Computed values

compound & symmetry & case & functional & remark & result \\
\hline
B2PSb & R3m & biaxial ε∥ = +1.5%, (0001) plane & PBEsol & without LO-TO splitting & highest Γ-point phonon frequency 755 cm^-1 \\
KLaO2 & P6_3/mmc & - & optPBE-vdW & - & average electron effective mass 0.54 m_0 \\
ordered Mg0.4Cd0.4Zn0.2Te & R3m & - & r2SCAN & - & density 4.870 g/cm³; avg. NN distance rNN 2.761 Å; cell length a 4.547 Å; lattice parameter c 55.80 Å; average nearest-neighbor distance at the 4-coordinate Zn site 2.717 Å \\
ordered Hg0.4Cd0.6S0.8Se0.2 & R3m & biaxial ε∥ = +1%, (0001) plane & r2SCAN & - & lowest zone-centre optic mode frequency (negative when imaginary) 19.75 cm^-1 \\
Zr3WSSe7 & Pm & - & GFN1-xTB (tight binding) & doubtful: it relaxed to a cell whose proportions differ from the given one's by over 8% & lowest zone-centre optic mode frequency (negative when imaginary) 10.36 cm^-1 \\
Zn2Hg4Se5Te & P3m1 & - & PBEsol & - & calculated VBM–CBM gap 0.00 eV \\
BaSrFe4P2As2 & Amm2 & - & TPSS & - & electronic DOS in a window of about ±0.4 eV centered on the Fermi energy 0.697 states/eV per atom \\
La3AsPSe & C2/c & - & PBEsol & - & electronic DOS in a window of about ±0.4 eV centered on the Fermi energy 0.343 states/eV per atom; ω_max(Γ) of the simulation cell 241.8 cm^-1; excess enthalpy over a mechanical mixture of Immm La3As2Se and Immm La3P2Se 1.551 meV atom⁻¹ \\
In4GeS3 & I4/mmm & uniaxial [100] strain of +2% & r2SCAN & - & volume 22.3 Å^3/atom \\
TiOsCoGa & F-43m & - & AM05 & - & enthalpy of formation -0.48 eV atom⁻¹ \\
Mg2Pb3S3Se2 & R-3m & - & HISS & without LO-TO splitting & highest Γ-point phonon frequency 313 cm^-1 \\
Mo4C & I41/amd & - & PBEsol & - & volume 13.6 Å^3/atom \\